First-principles data

TiSi (space group Pnma), chromium at the silicon position
functional: optB86b-vdW on r²SCAN geometries
remark: not checked against measurements
defect formation energy of dissolved Cr, chemical potentials fixed by bulk Cr and bulk Si: 2.39 eV

regular C-C bond site near the 4H-SiC/SiO2 interface (polar (0001)/(000-1) faces, model 4), 1.1 Å into the 4H-SiC from interface 1, the Si face, (0001), of 4H-SiC against SiO2, total charge 0, reaction: C-C + HCl → C-Cl + H-C
functional: HISS
remark: one path at one site in one model; the climb out of an intermediate well exceeds this barrier; more than one step, with one saddle converged; not checked against measurements
backward barrier: 0.25 eV

In3AlAs4 (space group P-43m), platinum interstitial defect, chemically ordered alloy
functional: DFT-HSE06
remark: a lower state may be missing; spin-orbit coupling matters here, and is left out; less sure for a partly filled d or f shell; this method missed its lab check
(0/+) CTL above the VBM: 0.31 eV
(0/+) CTL below the CBM: 0.73 eV

anatase TiO2, gadolinium at the titanium position
functional: r²SCAN with HSE06 band edges
remark: a further charge may be stable; this method missed its lab check
most positive thermodynamically stable charge state: 2 e
lower limit of the stable charge states: -1 e

chd adsorbed on Rh(111) precovered with 1.9 (Cp) per nm², 1.57 nm² cell, chd: 1,3-cyclohexadiene
functional: optB88-vdW//rev-vdW-DF2
remark: the same calculation in rev-vdW-DF2 missed its lab check on clean surfaces; the clean surface's cell may differ in width
change in adsorption energy relative to the clean surface (positive = weaker binding): 0.20 eV

amorphous InZnO_x (In/Zn = 1/2), O atom (bonded to 4 In; 3.31 Å from the defect) at an O vacancy holding one H (charge +1; as H on metal; the missing O was bonded to 1 In and 3 Zn; nearest metals Zn at 1.7 Å, In at 1.9 Å, Zn at 2.2 Å, Zn at 2.7 Å and In at 3.3 Å)
functional: DFT-r2SCAN
remark: not checked against measurements; a learned potential made the glass; without the cell's charged background, about 0.2 eV higher per unit of positive charge; with the core hole its sign may differ
O 1s binding energy shift without final-state effects, relative to the O average in the defect-free film: 0.13 eV
initial-state contribution to the O 1s binding energy shift, referenced to the same atom with no defect present: -0.09 eV

amorphous Ga2O3, O atom (bonded to 3 Ga; 2.76 Å from the defect) at an O vacancy holding two H (charge 0; as two H on metals; the missing O was bonded to 3 Ga; nearest metals Ga at 1.8 Å, Ga at 1.9 Å, Ga at 2.0 Å, Ga at 2.8 Å and Ga at 3.2 Å)
functional: HSE06 on r²SCAN geometries
remark: such values missed their lab check; a learned potential made the glass
NQCC C_Q for ¹⁷O: 5.81 MHz

amorphous InGaO_x (In/Ga = 1/5), H on metal at an O vacancy holding one H (charge -1; with two electrons trapped on metals)
functional: DFT-r2SCAN
remark: such values missed their lab check, which had only other elements; a learned potential made the glass; some sites may ionize in a larger cell; some sites aren't minima in HSE06; some sites include a lasting rearrangement of the glass; most sites are probably less stable than at charge +1
²H quadrupole coupling e²qQ/h (C_Q), average magnitude over 29 sites: 0.075 MHz
smallest ²H NMR quadrupolar coupling magnitude C_Q in a set of 29 sites: 0.036 MHz
²H quadrupole coupling e²qQ/h (C_Q), largest magnitude among 29 sites: 0.112 MHz
site-to-site variation in the absolute ²H quadrupole coupling constant C_Q (1σ, 29 sites): 0.018 MHz
mean ²H abs(C_Q), 6 sites bonded to 1 Ga: 0.077 MHz
mean ²H abs(C_Q), 13 sites bonded to 2 Ga: 0.082 MHz

polar orthorhombic HfO2 (space group Pca2_1) with 6.25% of the cations replaced by Ba and 12.5% by Ta, zero stress, single Hf26Ta4Ba2O64 SQS cell, homogeneous polarization switching with polar and spacer layers interchanged
functional: r²SCAN+rVV10
average displacement of the anions with respect to the cations: 0.539 Å
effective charge of an anion over its travel: -1.92 e

the transition state of the gas-phase addition Mo((CH3)3CN)2Cl2 + H2 → MoH((CH3)3CNH)((CH3)3CN)Cl2, singlet path
functional: ωB97X-D3(BJ)
magnitude of ν_imag: 1537 cm-1
bond length d_Mo–H of the additional bond between the two reacting species: 1.80 Å
bond order (Mayer) of the additional Mo···H bonding interaction between the reactants: 0.32
Hirshfeld partial charge summed over the first reactant's atoms: -0.05 e

gas-phase reaction Si(CH3)3(OCH3) + CH3OH → Si(CH3)2(OCH3)2 + CH4
functional: ωB97X-D3(BJ)
Δ_rS(298 K, 1 bar): -26.0 J/(mol K)
ΔZPE of reaction: -1.2 kJ/mol

monoclinic HfO2 (space group P2_1/c), sulfur at the oxygen position neighboring scandium at the hafnium position, most stable configuration of each charge state
functional: DFT-HSE06
remark: not checked against measurements
minimum principal component of the elastic dipole tensor, charge state -1, Fermi level at the valence band maximum (positive for expansion): -2.1 eV
second-largest principal value of the elastic dipole tensor P_ij at q = -1 with the Fermi level at the valence band edge (positive sign for expansion): 11.5 eV
largest elastic dipole eigenvalue at charge -1, Fermi energy at the valence-band maximum (positive if the lattice expands): 21.9 eV